Simulation summary

Crystal & Space group & System & Functional & Result \\
\hline
BiF8FeSb & #8 & - & r2SCAN+rVV10 & largest single-site spin moment (m_max) 3.545 Bohr magnetons; ΔH_mix relative to FeBi2F8 (C2/m) and FeSb2F8 (C2/m) 10.64 meV/atom \\
3R β-CCuNS & #160 & Sb incorporated on the S sublattice, on 1 of 8 sublattice sites & DFT (PBEsol) & ΔE_sub 1.86 eV \\